formula, system, theory, remark, segregation energy (from the interior of Si) [eV], segregation energy (from the interior of TiSi) [eV]
H as an interstitial at the interface of TiSi(001) on Si(111), 0.49×10¹⁴ per cm², r²SCAN, the contact is strongly strained; an idealized interface; this method failed its lab check, -1.47, -0.01